Simulation summary

Zn2InAsO6 [C2/c, #15] was studied in HSE06 hybrid DFT, where its computed band-gap energy equals 3.23 eV.